tetragonal MgAc2O4 [No. 139], (100) surface plane, film 5.9 angstroms in thickness / SOGGA (remark: doubtful: it includes the strain energy of another functional's geometry) / surface energy per unit area 1.33 J/m²
monoclinic MgSc5Se6 [No. 12], (010) surface plane, film 17.2 angstroms in thickness / HSE06 hybrid DFT (remark: doubtful: it includes the strain energy of another functional's geometry) / surface energy per unit area 0.82 J/m²
MgCd2Hg2S5 [I-4m2], (100) surface, 4.1 Å film / HSE06 hybrid DFT / surface energy per unit area 0.28 J/m²
tetragonal La2Cu2Ga [No. 127], (101) surface plane, film 7.0 angstroms in thickness / HSE06 hybrid DFT (remark: doubtful: it includes the strain energy of another functional's geometry) / surface energy per unit area 0.96 J/m²
BaCaIrGa [R3m], (11-20) surface, 6.5 Å film / HSE06 hybrid DFT (remark: doubtful: it includes the strain energy of another functional's geometry) / surface energy per unit area 0.66 J/m²
PtFeO2 [R-3m], (11-20) surface, 8.3 Å film / r2SCAN+rVV10 (remark: doubtful: it includes the strain energy of another functional's geometry) / surface energy per unit area 1.52 J/m²
tetragonal YSc2Pd3 [No. 123], (110) surface plane, film 9.4 angstroms in thickness / HSEsol (remark: doubtful: it includes the strain energy of another functional's geometry) / surface energy per unit area 1.24 J/m²
tetragonal CsClF [No. 139], (110) surface plane, film 12.0 angstroms in thickness / HSE06 hybrid DFT / surface energy per unit area 0.09 J/m²